- Ge2NiPd (P21/m): PET-MAD-S 1.6 (machine-learned potential) volume per atom 14.8 Å^3/atom